Computed values

crystal & symmetry & theory & remark & electron chemical potential at 700 K measured from the top of the valence band [eV] & base-10 logarithm of the hole carrier concentration per cubic centimeter at 700 K \\
\hline
BaMgO$_{2}$ & P3$_{1}$21 & py-sc-fermi, on r2SCAN's energies with HSE06's band edges & for the dopant alone & 2.08 & 6.7 \\
Cd3TeS2 & Fdd2 & py-sc-fermi, on r2SCAN's energies with HSE06's band edges & - & 0.65 & 15.2 \\